formula; symmetry; case; theory; result
CuSeO4·H2O; P-1; -; r2SCAN meta-GGA; "vibrational free energy at 50 K 127 meV atom⁻¹; vibrational free energy at 100 K 125 meV atom⁻¹; vibrational free energy at 200 K 117 meV atom⁻¹; vibrational free energy at 298 K 102 meV atom⁻¹; vibrational free energy at 600 K 27 meV atom⁻¹; vibrational free energy at 1000 K -120 meV atom⁻¹"
Rb2Th2S5; Cmce, #64; T = 300 K; r2SCAN+rVV10; "cutoff frequency for 50% of the phonon heat transport in 100 nm grains 38 cm^-1; cutoff frequency for 90% of the phonon heat transport in 100 nm grains 136 cm^-1"
ScP3O9; Cc; -; r2SCAN meta-GGA; "max. phonon frequency 1336 cm^-1; maximum longitudinal phonon frequency at the Gamma point 1336 cm^-1; first moment of the normalized phonon density of states 537 cm^-1; Debye temperature from the mean phonon frequency 1030 K; largest phonon band gap 168 cm^-1; zero-point energy correction 99.8 meV atom⁻¹"
Ba2CuO2Se; P4/mmm; -; r2SCAN meta-GGA; "rms atomic displacement of barium per Cartesian direction at 0 K 0.037 angstrom; rms atomic displacement of copper per Cartesian direction at 0 K 0.041 angstrom; rms atomic displacement of oxygen per Cartesian direction at 0 K 0.061 angstrom; rms atomic displacement of selenium per Cartesian direction at 0 K 0.045 angstrom"
Sb2TeS5; Cmcm, #63; -; r2SCAN+rVV10 and r2SCAN; mean ε∞ 16.13
ZnMnSn2O6; R3; at 600 K; r2SCAN+U; "lattice thermal conductivity 3.1 W m-1 K-1; isotope-pure lattice thermal conductivity (LTC) 3.1 W m-1 K-1; lattice contribution to the thermal conductivity with 100 nm grains 2.4 W m-1 K-1; phonon thermal diffusivity 0.93 mm²/s; isochoric heat capacity Cv 3.29 MJ/(m³ K); heat-capacity-weighted anharmonic phonon linewidth as a percentage of frequency 5.0"
K3GaO3; C2/m, #12; -; r2SCAN meta-GGA; specific heat capacity at constant volume cV (T = 298 K) 0.641 J g⁻¹ K⁻¹
PdVO4; I41md; -; r2SCAN+U and HSE06; largest ωLO among the polar modes 735 cm^-1
Co3Ir; Imm2, #44; -; DFT (PBEsol); "resistivity ρa at T = 300 K 13 micro-ohm cm; 300 K resistivity in the b direction 22 micro-ohm cm; ρ (I ∥ c) at 300 K 20 micro-ohm cm"
Sc2AsTe; R-3m; -; r2SCAN meta-GGA; "ħω_p,a 4.2 eV; plasma frequency ωp along c 2.6 eV"
HfNi4As2; P42/mnm; -; r2SCAN meta-GGA; "ħω_p,a 3.1 eV; plasma frequency ωp along c 3.9 eV"
PrEr3S6; P2_1/m, #11; -; r2SCAN meta-GGA; specific heat capacity at constant volume cV (T = 298 K) 0.276 J g⁻¹ K⁻¹